Calculated properties

compound	case	method	remark	result
Cl/Si₀.₅Ge₀.₅(100)-(2×1) at a coverage of one Cl on each dimer atom	etch step (*Si)GeCl3 + *Ge-Cl → *Si + *Ge + GeCl4(g) (GeCl4 leaving, with a neighbour's Cl; once the site has reacted with 2 Cl2), at the Ge that starts bonded to Cl at 2.18, Cl at 2.18, Cl at 2.19, Cl at 2.78 and Si at 2.53 Å, whose 2.53 Å bond breaks, 1.22 nm² cell	r²SCAN+rVV10	includes the strain of a crowded layer; one random arrangement of the alloy; the saddle covers only a later part of the step	zero-point correction to the activation barrier (from the start of the path) -0.01 eV
clean a-HfO₂	ligand transfer O* + MoF6 → O-MoF5* + F*, which hands F to a top Hf atom (originally bonded to 5 O), lateral cell area of 1.19 nm²	r²SCAN+rVV10	one patch of a glass that a learned potential made; the saddle may be that of another motion	zero-point correction to the activation barrier (from the adsorbed state) -0.01 eV; zero-point correction to the transition-state energy (relative to the separated reactants) 0.04 eV
amorphous SiO₂ with a surface OH concentration of 4.1 × 10¹⁴ cm⁻²	etch step (*O)2SiF2 + SF4(g) → (*O)SiF3 + *OSF3 (SF4 breaking the Si-O back bond; once the site has reacted with 1 HF), Si site with initial bond lengths Si-F 1.57, 1.58 Å and Si-O 1.59, 1.61 Å, breaking the 1.61 Å bond, 1.45 nm² cell	r²SCAN+rVV10	one patch of a glass that a learned potential made; one site of one small amorphous model; the surface is metastable, as it has a lower form	zero-point correction to the activation barrier (from the adsorbed state) 0.01 eV; zero-point correction to the transition-state energy (relative to the separated reactants) 0.02 eV; zero-point correction to the adsorption energy before reaction 0.01 eV; zero-point correction to the reaction energy (from the separated reactants to the product) 0.01 eV
β-Si₃N₄(0001) at surface densities of 6.0 F nm⁻² and 6.0 NH nm⁻²	etch step (*N)SiF3 + CH3F(g) → *N(CH3) + SiF4(g) (CH3F breaking the last Si-N back bond; once the site has reacted with 2 HF), periodic slab with a lateral area of 1.50 nm²	r²SCAN+rVV10	-	zero-point correction to the activation barrier (from the adsorbed state) -0.06 eV; zero-point correction to the transition-state energy (relative to the separated reactants) -0.02 eV; zero-point correction to the adsorption energy before reaction 0.04 eV; zero-point correction to the reaction energy (from the separated reactants to the separated products) 0.04 eV
H-terminated Ge(111) (one H per surface Ge atom)	etch step (*Ge)GeH2Cl + HF(g) + H2O(g) → *GeH + GeH2ClF(g) + H2O(g) (HF breaking the last Ge-Ge back bond, with H2O as the proton's relay), periodic slab with a lateral area of 1.25 nm²	r²SCAN+rVV10	-	zero-point correction to the activation barrier (from the adsorbed state) 0.01 eV; zero-point correction to the transition-state energy (relative to the separated reactants) 0.16 eV; zero-point correction to the co-adsorption energy of both molecules before reaction 0.15 eV; zero-point correction to the reaction energy (from the separated reactants to the separated products) 0.00 eV
bare wurtzite ZnO(10-10)	reaction ZrCp(NMe2)3 → Zr(C5H5)(NMe2)2* + NMe2* (dissociative adsorption), 1.34 nm² cell	r²SCAN+rVV10	crowded by its periodic images; the saddle covers only a later part of the step	zero-point correction to the activation barrier (from the adsorbed state) -0.05 eV; zero-point correction to the transition-state energy (relative to the separated reactants) 0.00 eV
Si(100)-(2×1), with one F on each dimer atom	etch step (*Si)2(*SiF)SiF + NF3(g) → (*Si)(*SiF)SiF2 + *Si(NF2) (NF3 breaking the Si-Si back bond), 1.18 nm² cell	r²SCAN+rVV10	other bonds change too	zero-point correction to the activation barrier (from the adsorbed state) -0.05 eV; zero-point correction to the transition-state energy (relative to the separated reactants) -0.03 eV; zero-point correction to the reaction energy (from the separated reactants to the product) 0.02 eV
CuCl (110) surface	ligand transfer Cl* + HI → I* + HCl, which hands I to a top Cu atom (originally bonded to 3 Cl), lateral cell area of 1.60 nm²	r²SCAN+rVV10	the whole slab distorted, so it may not be the real surface	zero-point correction to the activation barrier (from the adsorbed state) -0.03 eV; zero-point correction to the transition-state energy (relative to the separated reactants) 0.01 eV; zero-point correction to the adsorption energy before reaction 0.03 eV; zero-point correction to the reaction energy (from the separated reactants to the separated products) 0.02 eV
Ti(0001) with 3.4 Cl per nm² on its terrace	etch step *TiCl3 + *Cl → TiCl4(g) (the Ti is an adatom, and takes Cl from the terrace), 1.19 nm² cell	r²SCAN+rVV10	r2SCAN+rVV10's magnetism here may be an artefact; the saddle covers only part of the step	zero-point correction to the activation barrier 0.00 eV
fluorinated (111) surface of cubic bixbyite In₂O₃, 3.4 F atoms/nm²	ligand transfer F* + HCl → Cl* + HF, which hands Cl to a top In atom (originally bonded to 3 O and 3 F), lateral cell area of 1.78 nm²	r²SCAN+rVV10	the reagent may bind far more strongly at the surface's O	zero-point correction to the activation barrier (from the adsorbed state) -0.01 eV; zero-point correction to the adsorption energy before reaction 0.04 eV
bare cubic TaN(100), distorted	reaction HfCl3* → HfCl2* + Cl* (further dissociation; following HfCl4 → HfCl3* + Cl*; the grafted Hf is bonded to one N of the surface), 1.54 nm² slab cell	r²SCAN+rVV10	its electronic state is in doubt; the ideal slab's distortion is peculiar to this cell	zero-point correction to the activation barrier 0.00 eV; zero-point correction to the reaction energy 0.01 eV
hydroxylated bixbyite Y₂O₃(111) with 3.1 bridging OH/nm²	reaction O-H* + AlMe3 → O-AlMe2* + CH4 (first ligand exchange), 1.94 nm² slab cell	r²SCAN+rVV10	-	zero-point correction to the activation barrier (from the adsorbed state) -0.11 eV; zero-point correction to the transition-state energy (relative to the separated reactants) -0.08 eV; zero-point correction to the adsorption energy before reaction 0.04 eV; zero-point correction to the reaction energy (from the separated reactants to the separated products) 0.00 eV